Computed values

With r²SCAN+rVV10, we obtain for K3Pb2ZrS6 (C2/m) a ΔE_f of -1.28 eV atom⁻¹.
Calculations on CaIn2 (Imma) with r²SCAN yield a ΔE_f of -0.53 eV atom⁻¹.
Calculations on YHfZn17 (R3m) with r²SCAN yield a ΔE_f of -0.20 eV atom⁻¹.
With r²SCAN+rVV10, we obtain for Ba4SiI3 (P2/c) a ΔE_f of -1.41 eV atom⁻¹.
Calculations on Ag3Sc3TiSe8 (R-3m) with r²SCAN yield a ΔE_f of -1.24 eV atom⁻¹.
Calculations on Na2NiBr4 (Cmmm) with r²SCAN+U+rVV10 yield a ΔE_f of -1.27 eV atom⁻¹.
Calculations on MgTaPd6 (P4/mmm) with r²SCAN yield a ΔE_f of -0.55 eV atom⁻¹.
With r²SCAN, we obtain for DyPt2Si2 (I4/mmm) a ΔE_f of -1.10 eV atom⁻¹.